Simulation summary

BaFe4O7(10-10) surface [P63/m], top layer BaFe2O4, then Fe4O6, from the bulk band edges
functional: r2SCAN+U
electron affinity: 3.18 eV